LAK on r²SCAN geometries predicts that an O atom (bonded to 4 In at 2.08 to 2.24 Å) in amorphous indium gallium oxide with an atomic In:Ga ratio of 2:1 (quenched, defect-free, sample ID 3) (remark: such values missed their lab check; a learned potential made the glass) has a ¹⁷O C_Q of 2.20 MHz.
HSE06 on r²SCAN geometries predicts that an O atom (bonded to 2 In and 1 Ga; 3.92 Å from the defect) at an O vacancy (charge 0; the missing O was bonded to 1 In, 1 Ga and 1 Zn; nearest metals Zn at 2.1 Å, In at 2.3 Å, Ga at 2.5 Å, Ga at 2.6 Å and Zn at 3.2 Å) in amorphous multicomponent oxide with In, Ga and Zn cations in a mole ratio of 3:2:1 (remark: such values missed their lab check; a learned potential made the glass) has a ¹⁷O C_Q of -3.49 MHz.
HSE06 on r²SCAN geometries gives an O atom (bonded to 1 In and 2 Ga; 2.88 Å from the defect) at an O vacancy (charge +2; the missing O was bonded to 3 Ga; nearest metals Ga at 2.1 Å, Ga at 2.3 Å, Ga at 2.7 Å, Ga at 2.7 Å and Ga at 3.8 Å) in amorphous In-Ga oxide (In:Ga = 1:5) (remark: such values missed their lab check; a learned potential made the glass) a ¹⁷O C_Q of -3.90 MHz.
HSE06 on r²SCAN geometries gives an O atom (bonded to 3 Ga and 1 Zn; 3.59 Å from the defect) at an O vacancy (charge +2; the missing O was bonded to 3 Ga; nearest metals Ga at 2.7 Å, Ga at 2.7 Å, Ga at 3.3 Å, Zn at 3.3 Å and Ga at 3.3 Å) in amorphous gallium zinc oxide with an atomic Ga:Zn ratio of 2:1 (remark: such values missed their lab check; a learned potential made the glass) a ¹⁷O C_Q of 4.79 MHz.
r2SCAN predicts that an O atom (bonded to 3 Ga; 2.72 Å from the defect) at an O vacancy holding one H (charge +1; as H on metal; the missing O was bonded to 3 Ga; nearest metals Ga at 1.7 Å, Ga at 2.7 Å, Ga at 2.8 Å, Ga at 3.1 Å and Ga at 3.4 Å) in amorphous gallium zinc oxide with an atomic Ga:Zn ratio of 5:1 (remark: such values missed their lab check; a learned potential made the glass) has a ¹⁷O C_Q of 5.15 MHz and an electric-field-gradient (EFG) asymmetry η of 0.38.
LAK on r²SCAN geometries predicts that an O atom (bonded to 2 In, 1 Ga and 1 Zn at 1.85 to 2.39 Å) in amorphous In-Ga-Zn oxide (In:Ga:Zn = 1:2:1) (defect-free, quenched sample 5) (remark: such values missed their lab check; a learned potential made the glass) has a ¹⁷O C_Q of 3.78 MHz.
HSE06 on r²SCAN geometries predicts that an O atom (bonded to 2 In and 1 Ga; 3.61 Å from the defect) at interstitial H (charge -1; as a hydroxyl; nearest metals Ga at 2.5 Å, Ga at 2.6 Å, In at 2.8 Å, In at 3.0 Å and In at 3.1 Å) in amorphous indium gallium oxide with an atomic In:Ga ratio of 1:2 (remark: such values missed their lab check; a learned potential made the glass; metals trap two of the electrons, and in HSE06 such forms are almost never as stable as charge +1; includes a lasting rearrangement of the glass) has a ¹⁷O C_Q of 6.32 MHz.
r²SCAN with semicore states gives an O atom (bonded to 3 In and 1 Zn at 1.94 to 2.38 Å) in amorphous multicomponent oxide with In, Ga and Zn cations in a mole ratio of 10:1:1 (quenched, defect-free, sample ID 5) (remark: such values missed their lab check; a learned potential made the glass) a ¹⁷O C_Q of -1.83 MHz.
r2SCAN predicts that an O atom (bonded to 4 In; 3.69 Å from the defect) at interstitial H (charge -1; as H on metal; nearest metals In at 1.8 Å, In at 2.0 Å, In at 2.9 Å, In at 3.1 Å and In at 3.1 Å) in amorphous In2O3 (remark: such values missed their lab check; a learned potential made the glass; usually not the lowest form at this charge; includes a lasting rearrangement of the glass) has a ¹⁷O C_Q of 1.53 MHz and an electric-field-gradient (EFG) asymmetry η of 0.82.
r2SCAN predicts that an O atom (bonded to 4 In; 3.10 Å from the defect) at an O vacancy holding one H (charge -1; as H on metal; the missing O was bonded to 3 In; nearest metals In at 2.0 Å, In at 2.1 Å, In at 2.3 Å, In at 3.1 Å and In at 3.3 Å) in amorphous multicomponent oxide with In, Ga and Zn cations in a mole ratio of 4:1:1 (remark: such values missed their lab check; a learned potential made the glass; metals trap two of the electrons, and in HSE06 such forms are almost never as stable as charge +1; includes a lasting rearrangement of the glass) has a ¹⁷O C_Q of 1.50 MHz and an electric-field-gradient (EFG) asymmetry η of 0.47.
LAK on r²SCAN geometries gives an O atom (bonded to 1 In, 1 Ga and 2 Zn; 3.50 Å from the defect) at two interstitial H from a split H2 (charge 0; as one H on metal and a hydroxyl; the metals nearest to either H are Zn at 1.7 Å, Zn at 1.8 Å, Zn at 2.2 Å, In at 2.6 Å and In at 2.8 Å) in amorphous multicomponent oxide with In, Ga and Zn cations in a mole ratio of 2:1:3 (remark: such values missed their lab check; a learned potential made the glass; the sign means little, as η is near 1) a ¹⁷O C_Q of -1.88 MHz.
r²SCAN with semicore states gives an O atom (bonded to 1 In, 1 Ga and 1 Zn at 1.83 to 2.17 Å) in amorphous multicomponent oxide with In, Ga and Zn cations in a mole ratio of 1:3:2 (quenched, defect-free, sample ID 6) (remark: such values missed their lab check; a learned potential made the glass) a ¹⁷O C_Q of 5.34 MHz.
r2SCAN gives an O atom (bonded to 1 In and 3 Zn; 3.44 Å from the defect) at interstitial H (charge +1; as a hydroxyl; nearest metals Ga at 2.3 Å, Ga at 2.6 Å, In at 2.8 Å, Zn at 2.9 Å and In at 3.0 Å) in melt-quenched amorphous InGaZnO₄ (quench rate 3 K/ps) (remark: such values missed their lab check; a learned potential made the glass; includes a lasting rearrangement of the glass) a ¹⁷O C_Q of -2.24 MHz and an electric-field-gradient (EFG) asymmetry η of 0.56.
r2SCAN predicts that an O atom (bonded to 2 Ga and 1 Zn; 2.50 Å from the defect) at interstitial H (charge +1; as a hydroxyl; nearest metals Ga at 2.3 Å, Zn at 2.4 Å, Zn at 2.5 Å, Ga at 2.7 Å and Ga at 2.8 Å) in amorphous Ga-Zn oxide (Ga:Zn = 1:1) (remark: such values missed their lab check; a learned potential made the glass) has a ¹⁷O C_Q of 4.45 MHz and an electric-field-gradient (EFG) asymmetry η of 0.75.
LAK on r²SCAN geometries gives an O atom (bonded to 3 In and 1 Zn; 3.52 Å from the defect) at interstitial H (charge -1; as a hydroxyl; nearest metals In at 2.4 Å, In at 2.7 Å, In at 2.8 Å, In at 2.8 Å and Zn at 3.2 Å) in amorphous indium zinc oxide with an atomic In:Zn ratio of 5:1 (remark: such values missed their lab check; a learned potential made the glass; it may ionize in a larger cell; metals trap two of the electrons, and in HSE06 such forms are almost never as stable as charge +1; includes a lasting rearrangement of the glass) a ¹⁷O C_Q of 2.38 MHz.
LAK on r²SCAN geometries predicts that an O atom (bonded to 3 Ga at 1.83 to 1.93 Å) in amorphous Ga₂O₃ (a-Ga₂O₃) (quenched, defect-free, sample ID 6) (remark: such values missed their lab check; a learned potential made the glass) has a ¹⁷O C_Q of 5.26 MHz.
r2SCAN predicts that an O atom (bonded to 1 Ga and 3 Zn; 2.89 Å from the defect) at interstitial H (charge +1; as a hydroxyl; nearest metals Ga at 2.4 Å, Zn at 2.4 Å, Zn at 2.5 Å, Ga at 2.6 Å and Zn at 2.7 Å) in amorphous Ga-Zn oxide (Ga:Zn = 1:5) (remark: such values missed their lab check; a learned potential made the glass; the sign means little, as η is near 1) has a ¹⁷O C_Q of -3.07 MHz and an electric-field-gradient (EFG) asymmetry η of 0.94.
LAK on r²SCAN geometries predicts that an O atom (bonded to 3 In and 1 Zn; 2.58 Å from the defect) at an O vacancy (charge +2; the missing O was bonded to 2 In, 1 Ga and 1 Zn; nearest metals Zn at 2.3 Å, In at 2.5 Å, In at 2.7 Å, Ga at 2.9 Å and In at 3.1 Å) in amorphous multicomponent oxide with In, Ga and Zn cations in a mole ratio of 3:1:1 (remark: such values missed their lab check; a learned potential made the glass) has a ¹⁷O C_Q of 3.36 MHz.
LAK on r²SCAN geometries predicts that an O atom (bonded to 3 In and 1 Zn at 1.89 to 2.36 Å) in amorphous indium zinc oxide with an atomic In:Zn ratio of 1:2 (quenched, defect-free, sample ID 5) (remark: such values missed their lab check; a learned potential made the glass) has a ¹⁷O C_Q of 1.19 MHz.
r2SCAN gives an O atom (bonded to 1 In, 1 Ga and 1 Zn; 3.42 Å from the defect) at an O vacancy (charge +2; the missing O was bonded to 1 In and 2 Ga; nearest metals Ga at 2.1 Å, In at 2.1 Å, Ga at 2.6 Å, Ga at 3.0 Å and In at 3.5 Å) in amorphous multicomponent oxide with In, Ga and Zn cations in a mole ratio of 1:4:1 (remark: such values missed their lab check; a learned potential made the glass) a ¹⁷O C_Q of 4.74 MHz and an electric-field-gradient (EFG) asymmetry η of 0.83.
LAK on r²SCAN geometries gives an O atom (bonded to 2 In and 2 Zn at 2.00 to 2.16 Å) in amorphous indium zinc oxide with an atomic In:Zn ratio of 2:1 (quenched, defect-free, sample ID 8) (remark: such values missed their lab check; a learned potential made the glass) a ¹⁷O C_Q of -3.25 MHz.
LAK on r²SCAN geometries gives an O atom (bonded to 3 In and 1 Ga at 1.98 to 2.28 Å) in amorphous multicomponent oxide with In, Ga and Zn cations in a mole ratio of 2:3:1 (quenched, defect-free, sample ID 8) (remark: such values missed their lab check; a learned potential made the glass) a ¹⁷O C_Q of -2.47 MHz.
LAK on r²SCAN geometries gives an O atom (bonded to 2 In and 2 Zn; 3.50 Å from the defect) at an O vacancy (charge +2; the missing O was bonded to 1 Ga and 3 Zn; nearest metals Zn at 1.7 Å, Zn at 2.4 Å, Ga at 2.4 Å, Zn at 3.0 Å and Ga at 3.3 Å) in amorphous multicomponent oxide with In, Ga and Zn cations in a mole ratio of 1:1:2 (remark: such values missed their lab check; a learned potential made the glass; includes a lasting rearrangement of the glass) a ¹⁷O C_Q of -2.19 MHz.
LAK on r²SCAN geometries predicts that an O atom (bonded to 1 Ga and 3 Zn at 1.88 to 2.06 Å) in amorphous gallium zinc oxide with an atomic Ga:Zn ratio of 1:2 (quenched, defect-free, sample ID 6) (remark: such values missed their lab check; a learned potential made the glass) has a ¹⁷O C_Q of -1.89 MHz.